[HSE06 hybrid DFT] zincblende GaAs (space group F-43m, #216), Ga-site Ag (AgGa): minimum Ag–As interatomic distance in charge state 0 = 2.50 angstrom, silver displacement from the lattice site in the 0 charge state = 0.02 angstrom
[DD-RSH-CAM] CuAu-I Ga0.5Al0.5As, interstitial Ag (Ag_{i}), alloy with an ordered atomic arrangement (remark: the guest may have taken a host atom's site): minimum Ag–As interatomic distance in charge state -1 = 2.43 angstrom
[HSE06 hybrid DFT] zinc-blende AlAs (space group F-43m), Ag on Al's site: minimum Ag–As interatomic distance in charge state -2 = 2.51 angstrom, silver displacement from the lattice site in the -2 charge state = 0.06 angstrom